Simulation summary

With HSE06 hybrid DFT, we obtain for a (010)-oriented monoclinic Ga₂Al₂NP₃ surface (space group Cm) (film 5.5 angstroms in thickness) a mean nearest-neighbour distance of 2.099 Å, a film thickness (nucleus to nucleus) of 4.322 Å and a minimum atomic pair distance r_min of 1.799 Å. Calculations on a (100)-oriented tetragonal NiAg₂Zn₅ surface (space group I4/mmm) (film 8.0 angstroms in thickness) with r2SCAN meta-GGA yield a mean nearest-neighbour distance of 2.519 Å, a film thickness (nucleus to nucleus) of 6.857 Å and a minimum atomic pair distance r_min of 2.368 Å. Calculations on a (101)-oriented tetragonal RbSrCl₂Br surface (space group P4/mbm) (film 4.7 angstroms in thickness) with HSE06 hybrid DFT yield a mean nearest-neighbour distance of 2.878 Å, a film thickness (nucleus to nucleus) of 4.323 Å and a minimum atomic pair distance r_min of 2.707 Å. With r2SCAN meta-GGA, we obtain for a (110)-oriented tetragonal Nb₅Mo₄Al surface (space group P4/mmm) (film 4.6 angstroms in thickness) a mean nearest-neighbour distance of 2.596 Å, a film thickness (nucleus to nucleus) of 3.097 Å and a minimum atomic pair distance r_min of 2.538 Å. With r2SCAN meta-GGA, we obtain for a (100)-oriented tetragonal Ti₃GaN surface (space group P4/mbm) (film 11.3 angstroms in thickness) a mean nearest-neighbour distance of 2.144 Å, a film thickness (nucleus to nucleus) of 10.45 Å and a minimum atomic pair distance r_min of 1.867 Å. Calculations on a (11-20)-oriented trigonal MgCd₂S₂Te surface (space group P3m1) (film 10.6 angstroms in thickness) with HSE06 hybrid DFT yield a mean nearest-neighbour distance of 2.525 Å, a film thickness (nucleus to nucleus) of 9.724 Å and a minimum atomic pair distance r_min of 2.388 Å. With HSE06 hybrid DFT, we obtain for a (010)-oriented monoclinic CuCdGaS₃ surface (space group Cm) (film 7.7 angstroms in thickness) a mean nearest-neighbour distance of 2.286 Å, a film thickness (nucleus to nucleus) of 6.316 Å and a minimum atomic pair distance r_min of 2.194 Å. With r2SCAN meta-GGA, we obtain for a (11-20)-oriented trigonal Hg₂Zn₂SeTe₃ surface (space group P3m1) (film 4.4 angstroms in thickness) a mean nearest-neighbour distance of 2.574 Å, a film thickness (nucleus to nucleus) of 3.026 Å and a minimum atomic pair distance r_min of 2.565 Å. With HSE06 hybrid DFT, we obtain for a (100)-oriented orthorhombic CuGa₂AsSe₂ surface (space group Cmc2₁) (film 11.9 angstroms in thickness) a mean nearest-neighbour distance of 2.396 Å, a film thickness (nucleus to nucleus) of 10.41 Å and a minimum atomic pair distance r_min of 2.371 Å. With HSE06 hybrid DFT, we obtain for the (101) surface of Li2O (space group P42/mnm) (12.4 Å film) a mean nearest-neighbour distance of 1.857 Å, a film thickness (nucleus to nucleus) of 11.15 Å and a minimum atomic pair distance r_min of 1.777 Å. Calculations on a film, in (110) orientation, of Zr₂PdAl (≈11 Å thick, Al → In substitution at the outermost Al sites) with DFT (PBEsol) yield a mean nearest-neighbour distance of 2.844 Å, a height difference Δz between the highest and lowest atoms of 8.926 Å and a nearest-neighbor distance between a substituted site and the rest of the film of 3.079 Å. Calculations on the (100) surface of BaAuAl2Ge (space group I4mm) (8.9 Å film) with r2SCAN meta-GGA yield a mean nearest-neighbour distance of 2.747 Å, a film thickness (nucleus to nucleus) of 6.933 Å and a minimum atomic pair distance r_min of 2.534 Å. Calculations on a (100)-oriented tetragonal Fr₂WOCl₅ surface (space group I4mm) (film 10.7 angstroms in thickness) with r2SCAN meta-GGA yield a mean nearest-neighbour distance of 2.518 Å, a film thickness (nucleus to nucleus) of 10.47 Å and a minimum atomic pair distance r_min of 1.703 Å. With r2SCAN meta-GGA, we obtain for a (010)-oriented monoclinic CaPdGe surface (space group P2₁/c) (film 11.4 angstroms in thickness) a mean nearest-neighbour distance of 2.623 Å, a film thickness (nucleus to nucleus) of 10.10 Å and a minimum atomic pair distance r_min of 2.432 Å. Calculations on the (010) surface of CsAuTe2Se (space group C2/c) (13.2 Å film) with HSE06 hybrid DFT yield a mean nearest-neighbour distance of 2.825 Å, a film thickness (nucleus to nucleus) of 11.92 Å and a minimum atomic pair distance r_min of 2.585 Å. Calculations on the (10-10) surface of Sc2SiTe (space group R-3m) (5.7 Å film) with r2SCAN meta-GGA yield a mean nearest-neighbour distance of 2.662 Å, a film thickness (nucleus to nucleus) of 6.005 Å and a minimum atomic pair distance r_min of 2.420 Å.